1. cassiterite (SnO₂), N-N pair (N_O–N_O), charge -1, spin 1/2, about Cs symmetry, nucleus: Sn with 5 O at 2.04 to 2.09 Å and 1 N at 2.10 Å, 2.1 Å from the atom with the most spin: r²SCAN on HSE06 geometries (remark: the isotropic part lacks core polarization) isotropic ¹¹⁹Sn hyperfine coupling constant A_iso 314 MHz, anisotropic ¹¹⁹Sn hyperfine coupling constant b (A∥ = a + 2b) 9.65 MHz